Simulation summary

| Crystal | Symmetry | Case | Functional | Remark | Result |
|---|---|---|---|---|---|
| Ga2BiSbTe6 | - | two-dimensional (2D) nanosheet | PBE0@PBE | doubtful | ionization potential 5.9 eV |
| Mo2CuAl5 | P4/mmm, no. 123 | Hg_Al (next to 6 Al, 2 Cu and 4 Mo), 10% Hg substitution | r2SCAN | - | unit cell dimension a 3.769 Å; lattice constant c 8.370 Å; mean dopant–neighbour distance over the 12 closest atoms 2.803 Å; volume change per atom 2.614 % |